Computed values

1. Rb5AgO2Te (P4/mmm): DD-PBE0 theoretical widest band gap in the vicinity of the Fermi level 3.598 eV, theoretical highest occupied to lowest unoccupied eigenvalue gap 3.598 eV
2. GeSb2Te4 (R3m), Cu substituting for Ge, 1 in 4: r²SCAN theoretical widest band gap in the vicinity of the Fermi level 0.436 eV, theoretical highest occupied to lowest unoccupied eigenvalue gap 0.000 eV